First-principles data

AlCl2F on Al/Ir-terminated IrAl(110) with 11.7 preadsorbed F atoms/nm², cell cross-section 1.02 nm^2 by rev-vdW-DF2 (remark: the surface itself rearranges; an adsorbed state may be short-lived; the layer has a lower arrangement that the search missed; may include a further rebuilding of the surface) → shortest bond from adsorbate Al to surface Ir 2.46 Å, shortest bond from adsorbate Al to surface Al 2.84 Å, shortest bond from adsorbate Cl to surface Al 2.44 Å, shortest bond from adsorbate Cl to surface Ir 2.56 Å, shortest bond from adsorbate F to surface Al 1.80 Å, longest Al-Cl bond length within the adsorbate 2.42 Å